Computed values

hexagonal Y6FeBi2 [P-62m] by r2SCAN+rVV10 => bismuth 6p occupation number per atom 3.8, bismuth 6p band centre (filled states only, Fermi level at zero) -3.11 eV
trigonal CaMgNiF6 [P-31c] by r2SCAN+U => nickel 3d occupation number per atom 8.1, centroid of the occupied Ni 3d PDOS (E_VBM = 0) -1.34 eV, fluorine 2p occupation number per atom 5.8, centroid of the occupied F 2p PDOS (E_VBM = 0) -2.66 eV